Simulation summary

Sr2MnReO6 (Fm-3m)
functional: r2SCAN+U
formation energy: -2.57 eV per atom

alpha-sodium manganese dioxide
functional: HSE06
formation energy: -1.90 eV per atom

Mg₄RhPt₃ (P4/mmm), nonmagnetic calculation
functional: r2SCAN
formation energy: -0.80 eV per atom

hexagonal BaAl2O4 (P63)
functional: HSE06
formation energy: -3.17 eV per atom
experiment: BaAl2O4 (hexagonal, P63): formation enthalpy -2324.2 kJ/mol (298 K)

NiBSe (P2₁3)
functional: PBE
formation energy: 0.35 eV per atom

Th2SnN2Br (P4/nmm), no spin
functional: r2SCAN
formation energy: -1.80 eV per atom

FeZn (P4/mmm)
functional: r2SCAN
formation energy: -0.01 eV per atom

B1 lanthanum arsenide
functional: PBE
formation energy: -1.57 eV per atom
experiment: formation enthalpy -73 kcal/mol, or -1.58 eV/atom (NaCl structure)

Na₁₃Zn₄As₃ (P3m1)
functional: PBE
formation energy: -0.24 eV per atom

ScZrP (Pnma)
functional: r2SCAN
formation energy: -1.16 eV per atom

Sr2(NO3)(OH)3 (P-62m)
functional: PBE
formation energy: -1.57 eV per atom

Tl3CrMoCl9 (R3m)
functional: r2SCAN
formation energy: -1.32 eV per atom

MnCr2SbO8 (Imm2)
functional: r2SCAN+U
formation energy: -1.96 eV per atom

KAlS2 (I-42d)
functional: r2SCAN+rVV10
formation energy: -1.48 eV per atom

Lu2RuZn (Fm-3m)
functional: PBE
formation energy: -0.38 eV per atom

NbMoO₄ (P2₁)
functional: r2SCAN
formation energy: -2.44 eV per atom

lithium orthogermanate (Pc)
functional: r2SCAN
formation energy: -2.02 eV per atom

NbHSe₂ (R3m), nonmagnetic calculation
functional: r2SCAN+rVV10
formation energy: -0.88 eV per atom

LuRu₃Ge₂ (P6/mmm)
functional: r2SCAN
formation energy: -0.39 eV per atom

Zr5Ti2Mo9Si2 (P3m1)
functional: PBE
formation energy: -0.24 eV per atom

CuMnO₂ (C2/m)
functional: r2SCAN
formation energy: -1.50 eV per atom

V(BF4)F (I-4)
functional: r2SCAN+U
formation energy: -3.02 eV per atom

V(HF2)F2 (C2/c)
functional: r2SCAN
formation energy: -2.69 eV per atom

CoCrVO7 (P-1)
functional: r2SCAN+U
formation energy: -1.67 eV per atom

NiMnF₄ (Cmmm)
functional: PBE
formation energy: -2.02 eV per atom

Rb₂CuHgBr₆ (P1̄)
functional: r2SCAN+rVV10
formation energy: -1.10 eV per atom

(P₃N₃Br₆)(Br₂) (Cm)
functional: r2SCAN+rVV10
formation energy: -0.32 eV per atom

B2 HfIr (Pm3̄m)
functional: PBE
formation energy: -0.85 eV per atom
experiment: HfIr (phase not stated): formation enthalpy -196.1 kJ/mol, or -1.016 eV/atom (crystal structure not reported)

KB3O5 (Pmc21)
functional: HSE06
formation energy: -2.42 eV per atom
experiment: K2B6O10 (phase not stated): formation enthalpy -1107.4 kcal/mol (polycrystal, 298 K, solution calorimetry)

Cs₂TeOF₄ (Cmcm)
functional: r2SCAN
formation energy: -2.47 eV per atom

CaNiAl₃Si (Cmcm)
functional: PBE
formation energy: -0.40 eV per atom

Al2SiO2N2 (P21/m)
functional: r2SCAN
formation energy: -2.25 eV per atom